DFT results

- aqueous [Pb(C4H4O6)(H2O)], distorted seesaw, singlet, ligand bound by 1 alcohol OH and 2 carboxyl O, protonated at alcohol O and coordinated alcohol O; ligand, in any protonation state: L-tartrate: B3LYP-D4/C-PCM with no outer waters d(Pb–O_carboxyl) 2.380 Å, bond length from Pb to the ligand's alcohol OH 2.574 Å, Pb–O(H2O) bond length 2.582 Å